Relaxed structures from a DFT study of the ligand transfer F* + CF3COOH → CF3COO* + HF, which hands CF3COO to a top Li atom (originally bonded to 5 F) on LiF(100)

They can include metastable forms and reference structures, such as a clean host or a free molecule. Learned potentials proposed many of the starting structures, and made any amorphous part.

A slab (C2F78HLi75O2), relaxed in r2SCAN+rVV10 with the first 60 atoms held:
158
Lattice="11.5842 0 0 -5.4514 10.2214 0 0 0 25" pbc="T T F"
F 0 0 6
F 2.726 0.682 6.001
F 5.452 1.363 6.001
F 8.177 2.044 6.001
F -0.681 2.726 6
F 2.045 3.407 6.001
F 4.77 4.088 6
F 7.496 4.77 6
F -1.363 5.451 6
F 1.363 6.133 6.001
F 4.089 6.814 6
F 6.814 7.496 6
F -2.044 8.177 6
F 0.682 8.859 6
F 3.407 9.54 6
Li 7.155 0.34 6.057
Li 9.881 1.022 6.057
Li 1.022 1.703 6.057
Li 3.748 2.385 6.057
Li 6.473 3.066 6.057
Li 9.199 3.748 6.058
Li 0.341 4.429 6.057
Li 3.066 5.111 6.057
Li 5.792 5.792 6.057
Li -3.066 6.473 6.057
Li -0.341 7.155 6.058
Li 2.385 7.836 6.057
Li 5.111 8.518 6.057
Li -3.748 9.199 6.057
Li -1.022 9.881 6.058
Li 0 0 7.998
F 7.155 0.341 8.009
Li 2.725 0.681 7.998
F 9.881 1.022 8.008
Li 5.451 1.363 7.999
F 1.023 1.704 8.008
Li 8.177 2.044 7.998
F 3.748 2.385 8.009
Li -0.682 2.725 7.998
F 6.474 3.067 8.008
Li 2.044 3.407 7.998
F 9.2 3.748 8.008
Li 4.77 4.088 7.998
F 0.341 4.429 8.008
Li 7.495 4.77 7.998
F 3.067 5.111 8.009
Li -1.363 5.451 7.998
F 5.793 5.792 8.008
Li 1.363 6.133 7.998
F -3.066 6.474 8.008
Li 4.088 6.814 7.998
F -0.34 7.155 8.008
Li 6.814 7.495 7.998
F 2.385 7.837 8.009
Li -2.045 8.177 7.998
F 5.111 8.518 8.008
Li 0.681 8.858 7.998
F -3.747 9.199 8.008
Li 3.407 9.54 7.998
F -1.022 9.881 8.008
F 11.581 0 9.994
Li 7.155 0.343 9.993
F 2.726 0.684 9.99
Li 9.881 1.023 9.994
F 5.455 1.363 9.995
Li 1.024 1.705 9.993
F 8.178 2.041 9.996
Li 3.748 2.388 9.995
F -0.684 2.721 9.994
Li 6.473 3.068 9.996
F 2.045 3.409 9.993
Li 9.199 3.747 9.994
F 4.77 4.09 9.995
Li 0.34 4.426 9.993
F 7.495 4.768 9.992
Li 3.069 5.11 9.999
F -1.362 5.448 9.989
Li 5.791 5.79 9.996
F 1.365 6.134 9.995
Li -3.065 6.471 9.992
F 4.088 6.817 9.999
Li -0.342 7.154 9.992
F 6.812 7.497 9.994
Li 2.385 7.834 9.993
F -2.044 8.177 9.989
Li 5.112 8.516 9.993
F 0.685 8.86 9.993
Li -3.747 9.201 9.992
F 3.407 9.54 9.995
Li -1.023 9.883 9.991
Li 0.007 0.007 11.987
F 7.171 0.336 11.992
Li 2.728 0.686 11.985
F 9.873 1.009 11.997
Li 5.447 1.369 11.99
F 1.021 1.704 11.975
Li 8.178 2.048 11.995
F 3.748 2.386 11.978
Li -0.68 2.728 11.992
F 6.474 3.064 11.98
Li 2.046 3.411 11.994
F 9.199 3.743 11.978
Li 4.764 4.094 12
F 0.335 4.422 11.972
Li 7.495 4.77 11.989
F 3.067 5.113 11.988
Li -1.362 5.448 11.986
F 5.792 5.793 11.981
Li 1.358 6.117 11.981
F -3.061 6.469 11.967
Li 4.089 6.807 12.002
F -0.342 7.156 11.969
Li 6.822 7.49 11.982
F 2.392 7.85 11.991
Li -2.043 8.176 11.982
F 5.1 8.529 11.991
Li 0.672 8.861 11.981
F -3.745 9.203 11.968
Li 3.408 9.537 11.967
F -1.022 9.886 11.969
Li 7.125 0.365 13.934
Li 1.033 1.708 13.933
Li 3.747 2.387 13.941
Li 6.469 3.074 13.939
Li 9.197 3.755 13.935
Li 0.339 4.429 13.943
F 1.342 6.12 13.944
Li -3.064 6.473 13.923
Li -0.358 7.148 13.933
F 6.84 7.497 13.945
Li 2.278 7.777 13.914
Li 5.185 8.53 13.923
Li -3.729 9.202 13.922
Li -1.026 9.881 13.926
F 0.011 0.008 13.979
F 2.731 0.679 13.981
Li 9.898 1.051 13.95
F 5.45 1.366 13.986
F 8.176 2.043 13.994
F -0.683 2.727 13.99
F 2.041 3.397 13.981
F 4.771 4.089 13.987
F 7.498 4.768 13.985
Li 3.049 5.078 13.999
F -1.37 5.451 13.981
Li 5.81 5.777 13.954
F 4.102 6.829 13.996
F -2.04 8.178 13.978
F 0.671 8.87 13.956
F 3.42 9.553 14.168
H 3.169 8.722 15.684
O 2.642 7.988 16.089
F 5.284 8.38 16.165
F 5.651 6.239 16.329
C 3.375 6.937 16.444
O 2.935 5.841 16.628
C 4.863 7.231 16.746
F 5.029 7.369 18.063

A slab (C2F77Li75O2), relaxed in r2SCAN+rVV10 with the first 60 atoms held:
156
Lattice="11.5842 0 0 -5.4514 10.2214 0 0 0 25" pbc="T T F"
F 0 0 6
F 2.726 0.682 6.001
F 5.452 1.363 6.001
F 8.177 2.044 6.001
F -0.681 2.726 6
F 2.045 3.407 6.001
F 4.77 4.088 6
F 7.496 4.77 6
F -1.363 5.451 6
F 1.363 6.133 6.001
F 4.089 6.814 6
F 6.814 7.496 6
F -2.044 8.177 6
F 0.682 8.859 6
F 3.407 9.54 6
Li 7.155 0.34 6.057
Li 9.881 1.022 6.057
Li 1.022 1.703 6.057
Li 3.748 2.385 6.057
Li 6.473 3.066 6.057
Li 9.199 3.748 6.058
Li 0.341 4.429 6.057
Li 3.066 5.111 6.057
Li 5.792 5.792 6.057
Li -3.066 6.473 6.057
Li -0.341 7.155 6.058
Li 2.385 7.836 6.057
Li 5.111 8.518 6.057
Li -3.748 9.199 6.057
Li -1.022 9.881 6.058
Li 0 0 7.998
F 7.155 0.341 8.009
Li 2.725 0.681 7.998
F 9.881 1.022 8.008
Li 5.451 1.363 7.999
F 1.023 1.704 8.008
Li 8.177 2.044 7.998
F 3.748 2.385 8.009
Li -0.682 2.725 7.998
F 6.474 3.067 8.008
Li 2.044 3.407 7.998
F 9.2 3.748 8.008
Li 4.77 4.088 7.998
F 0.341 4.429 8.008
Li 7.495 4.77 7.998
F 3.067 5.111 8.009
Li -1.363 5.451 7.998
F 5.793 5.792 8.008
Li 1.363 6.133 7.998
F -3.066 6.474 8.008
Li 4.088 6.814 7.998
F -0.34 7.155 8.008
Li 6.814 7.495 7.998
F 2.385 7.837 8.009
Li -2.045 8.177 7.998
F 5.111 8.518 8.008
Li 0.681 8.858 7.998
F -3.747 9.199 8.008
Li 3.407 9.54 7.998
F -1.022 9.881 8.008
F -0.001 0.002 9.989
Li 7.152 0.341 9.994
F 2.726 0.682 9.992
Li 9.881 1.022 9.988
F 5.451 1.362 9.991
Li 1.026 1.705 9.996
F 8.179 2.043 9.988
Li 3.747 2.385 9.997
F -0.679 2.73 9.994
Li 6.473 3.067 9.994
F 2.044 3.414 9.999
Li 9.197 3.75 9.994
F 4.766 4.092 9.997
Li 0.338 4.423 9.989
F 7.497 4.771 9.991
Li 3.075 5.106 9.997
F -1.356 5.454 9.998
Li 5.792 5.793 9.996
F 1.363 6.133 9.99
Li -3.067 6.473 9.994
F 4.082 6.812 9.998
Li -0.345 7.158 9.997
F 6.814 7.496 9.99
Li 2.389 7.842 9.99
F -2.038 8.174 9.999
Li 5.112 8.515 9.995
F 0.682 8.851 10
Li -3.748 9.2 9.994
F 3.404 9.535 9.994
Li -1.022 9.882 9.996
Li 1.375 6.125 11.909
Li 0.002 -0.001 11.985
F 7.158 0.34 11.971
Li 2.725 0.684 11.988
F 9.879 1.022 11.968
Li 5.45 1.366 11.988
F 1.018 1.706 11.973
Li 8.174 2.046 11.984
F 3.748 2.387 11.977
Li -0.691 2.711 11.975
F 6.477 3.064 11.968
Li 2.057 3.417 12.014
F 9.2 3.744 11.971
Li 4.768 4.091 11.997
F 0.349 4.451 12
Li 7.493 4.768 11.986
F 3.049 5.123 12.016
Li -1.369 5.458 12.002
F 5.795 5.791 11.974
F -3.064 6.476 11.974
Li 4.09 6.801 12.008
F -0.314 7.139 12.023
Li 6.814 7.497 11.986
F 2.37 7.817 12.002
Li -2.046 8.179 11.994
F 5.11 8.523 11.97
Li 0.674 8.859 12.005
F -3.75 9.201 11.971
Li 3.416 9.552 11.977
F -1.023 9.879 11.974
Li 7.145 0.364 13.929
Li 9.879 1.021 13.931
Li 1.03 1.687 13.932
Li 3.744 2.373 13.941
Li 6.473 3.065 13.932
Li 9.17 3.743 13.933
Li 0.263 4.32 13.908
Li 5.812 5.802 13.943
Li -3.078 6.465 13.935
Li 2.446 7.934 13.917
Li 5.133 8.52 13.93
Li -3.747 9.201 13.931
Li -1.021 9.898 13.935
F 2.727 0.68 13.979
F 5.448 1.364 13.978
F 8.169 2.046 13.979
F -0.701 2.701 13.975
F 2.022 3.392 13.97
F 4.808 4.068 13.975
F 7.492 4.771 13.978
F -1.391 5.427 13.971
F 4.106 6.845 13.958
Li -0.432 7.211 14.027
F 6.821 7.496 13.979
F -2.063 8.192 13.977
F 0.692 8.888 13.98
F 3.417 9.561 13.98
F -5.446 10.219 13.979
Li 3.219 5.043 14.128
O 1.281 6.171 14.451
C 1.583 5.911 15.672
O 2.617 5.407 16.08
F -0.397 7.154 16.244
C 0.461 6.206 16.701
F -0.259 5.087 16.903
F 0.933 6.62 17.87
